Simulation summary

LiGaSeS [#24] | WC | hole effective mass (harmonic mean over directions) 0.508 m₀ | excess enthalpy over a mechanical mixture of I4̄2d LiGaS₂ and I4̄2d LiGaSe₂ 3.230 meV atom⁻¹
Rb₄TlF₅ [#79] | r²SCAN | electron band mass 1.04 m₀
RhNiP [F-43m] | GGA-PBEsol | formation energy per atom -0.67 eV/atom
AuAg₄ [#71] | MACE-MPA-0 (machine-learned potential) | K0 90 GPa
LaCuGa₂Al [#44] | GGA-PBEsol (remark: without LO-TO splitting) | maximum zone-center phonon frequency (no LO-TO splitting) 295 cm⁻¹
BaAuCuZn [R3m] | GGA-PBEsol | mean atomic volume 23.3 Å³ per atom
BaCa₂P₂ [#164] | r2SCANh | theoretical electronic band gap 2.31 eV
Zn₃Se₂Te [#21] | evGW0@PBEsol | theoretical electronic band gap 1.01 eV
CsNdO₂ [#166], external pressure of 8 GPa | vdW-DF2 (remark: doubtful: the cell isn't fully relaxed) | lowest optical-branch frequency at the BZ center (negative for an imaginary mode) 59.79 cm⁻¹
CsTlSe [#12] | PET-OMat-S (machine-learned potential) | mean atomic volume 43.8 Å³ per atom
Pb₃HgSe₃Te [#160] | optB88-vdW | formation energy per atom -0.42 eV/atom
HfAgGa [#187] | mBEEF | density of electronic states g(E) within roughly 0.2 eV on either side of the Fermi level 0.520 states/eV per atom | mean carrier speed at the Fermi energy 4.797 10⁵ m/s